Task: estimate the rev-vdW-DF2 result for the bond scission of adsorbed SiBr$_{2}$N(CH$_{3}$)$_{2}$ that gives N(CH$_{3}$)$_{2}$* and SiBr$_{2}$* on the Si-terminated (10$\bar{1}$2) surface of TaSi$_{2}$ (remark: not checked against measurements).
Answer: reaction energy (each species adsorbed separately) 0.22 eV